DFT results

Within r2SCAN ΔSCF on r2SCAN+rVV10 geometries, a Sc atom (bonded to 11 C, and to O of the surface) of intact adsorbed Sc(MeCp)3 on (101) surface of α-cristobalite SiO2 with a single-silanol density of 4.9 nm⁻² (coverage 0.61 per nm²) (remark: not checked against measurements; partly dissociated, with a bond stretched by over 18%; less sure for a transition metal in a compound) is found to have a core-level Sc 2p3/2 binding-energy shift (relative to Sc bonded to 15 C in gaseous Sc(MeCp)3) of -0.52 eV, an initial-state part of the Sc 2p3/2 shift (relative to Sc bonded to 15 C in gaseous Sc(MeCp)3) of -0.01 eV and a final-state (screening) part of the Sc 2p3/2 shift (relative to Sc bonded to 15 C in gaseous Sc(MeCp)3) of -0.51 eV.